First-principles data

At the DFT (PBE) level, MgCd2Te3 [P3m1] shows an a of 4.658 angstrom, a c-axis lattice parameter of 11.38 angstrom, a crystal density of 4.907 g/cm^3, a mean NN distance of 2.842 angstrom and a shortest interatomic contact of 2.820 angstrom.
At the DFT (PBE) level, Al2NP [P3m1] shows an a of 3.489 angstrom, a c-axis lattice parameter of 5.793 angstrom, a crystal density of 2.691 g/cm^3, a mean NN distance of 2.038 angstrom and a shortest interatomic contact of 1.909 angstrom.
According to DFT (PBE), a (010) film of Ba2AlAs (about 8 Å thick (on the ordered crystal's own axes)) has an a of 4.341 angstrom, a lattice parameter b of 12.38 angstrom, a mean NN distance of 3.024 angstrom and a geometric thickness (center to center of the outermost atoms) of 5.180 angstrom.
According to PBE+D3(BJ), AuSbS2 [P4mm] has an a of 4.888 angstrom, a c-axis lattice parameter of 3.603 angstrom, a crystal density of 7.384 g/cm^3, a mean NN distance of 2.512 angstrom and an average layer-to-layer distance of 3.603 angstrom.